Calculated properties

At the transition-state theory on optB88-vdW//r2SCAN+rVV10 level, the reaction HfCl4 → HfCl3* + Cl* at a full inhibitor layer of thiophene (bound by thiophene → C4H3S* + ½ H2; 4.7 per nm²), less one molecule per cell, on bare copper(111) (surface cell area 1.48 nm², p = 10 Pa) (remark: not checked against measurements; an unconfirmed saddle; the inhibitors move aside, over an unknown barrier; with estimated vibrations) shows an Arrhenius activation energy of the reaction from the adsorbed state at 250 °C of 0.14 eV, a decadic logarithm of the rate coefficient in s⁻¹ for reaction out of the adsorbed state at 250 °C of 11.8, a log10 of the backward rate constant (s⁻¹) at 250 °C of 12.0 and a log10 of the forward rate per site in s⁻¹ at 250 °C, ignoring the reverse reaction of 2.5.
At the RPBE//r2SCAN+rVV10 level, bis(ethylcyclopentadienyl)manganese adsorbed on bare ruthenium(0001) (1.01 nm² periodic slab model) (remark: not checked against measurements; crowded by its periodic images; the adsorbed molecule has a nearly broken bond; the gas's spin state is unsure) shows an E_ads of the molecule (negative = bound) of -0.85 eV.
At the HSE06-D3(BJ)//r2SCAN+rVV10 level, the reaction Mo(MeCp)(CO)2(NO) → Mo(MeCp)(CO)(NO)* + CO (Mo(MeCp)(CO)2(NO) = dicarbonyl(methylcyclopentadienyl)(nitrosyl)molybdenum) at a full inhibitor layer of acetic acid (bound by AcOH + OH* → C2H3O2* + H2O; 3.4 per nm²), less one molecule per cell, on a-SiO2 with a surface OH coverage of 4.1 per nm² (1.45 nm² periodic slab model) (remark: not checked against measurements; an unconfirmed saddle; one patch of a glass that a learned potential made; the slab has a lower form) shows a transition-state energy referenced to the reactants at infinite separation of 1.10 eV, an ETS − EIS, with the adsorbed state as initial state (IS) of 1.87 eV and a ΔE‡ shift of the TS level by the inhibitor (inhibited − uninhibited, best site on each) of 0.31 eV.
According to transition-state theory on optB88-vdW//r2SCAN+rVV10, AlCl3 adsorbed on a full inhibitor layer of aniline (bound by aniline → C6H6N* + ½ H2; 2.7 per nm²), less one molecule per cell, on bare tungsten(110) (1.48 nm² periodic slab model) (remark: not checked against measurements; with estimated vibrations) has an Arrhenius activation energy of molecular desorption at 250 °C of 3.00 eV, a log10(k_des/s⁻¹) for molecular desorption at 150 °C of -19.0, a log10(k_des/s⁻¹) for molecular desorption at 250 °C of -12.2 and a log10(k_des/s⁻¹) for molecular desorption at 350 °C of -7.6.
At the transition-state theory on optB88-vdW//r2SCAN+rVV10 level, TiI4 adsorbed on a full inhibitor layer of butanethiol (bound by BuSH → C4H9S* + ½ H2; 5.6 per nm²) on clean TiN (100) facet (surface cell area 1.78 nm², p = 10 Pa) (remark: not checked against measurements; its electronic state is in doubt; the reference layer relaxed to a lower form; with estimated vibrations) shows a common logarithm of the fraction of sites occupied by the intact molecule at equilibrium at 400 °C, disregarding reactions of -10.1.
According to transition-state theory on ωB97M-V//r2SCAN+rVV10, the reaction Hf(NMe2)4 → HfC8H24N4(H)* (in which the surface's O-H bond parts, with what it took from the surface in brackets; Hf(NMe2)4 = tetrakis(dimethylamido)hafnium) at a full inhibitor layer of 1,2-ethanedithiol (bound by ethanedithiol + OH* → C2H5S2* + H2O; 3.3 per nm²) on a-HfO2 with a surface OH coverage of 6.7 per nm² (surface cell area 1.19 nm², p = 10 Pa) (remark: not checked against measurements; one patch of a glass that a learned potential made; with estimated vibrations) has a decadic logarithm of the rate coefficient in s⁻¹ for reaction out of the adsorbed state at 250 °C of 4.8.
According to r2SCAN+rVV10, the reaction RuCp2 → C10H9Ru* + H* (by C-H scission, and then H2O leaves to the gas, taking the surface's OH with it; RuCp2 = bis(cyclopentadienyl)ruthenium) on amorphous MoO3 surface bearing 4.1 OH groups per square nanometer, a model of the native oxide on Mo metal (1.46 nm² periodic slab model) (remark: not checked against measurements; a structure isn't fully relaxed; one patch of a glass that a learned potential made) has a ΔE_rxn (separated reactants → separated products) of 0.63 eV.